Y2Pd2Cu3 (space group #12), (100) slab, 13.3 Å film by SG4 => average DOS within approximately ±0.2 eV of the Fermi level 0.518 states/eV per atom
Ca2AgIn5 (space group I4/mmm), neutral Ca vacancy, 32-atom cell, from the pure elements by r²SCAN => formation energy E_f 1.90 eV
Hf3Ti2S4Se6, neutral V(Ti) center (next to 4 S and 2 Se) in a sheet, 30-atom cell, from the pure elements by rev-vdW-DF2 (remark: doubtful: it includes the strain energy of another functional's geometry) => formation energy E_f 5.49 eV
montroydite (HgO) (space group Pnma), Au substituting for Hg, 1 in 16 by rev-vdW-DF2 (remark: doubtful) => calculated largest energy gap near the Fermi level 0.287 eV; vs expt.: undoped HgO (Pnma): band gap = 2.2 eV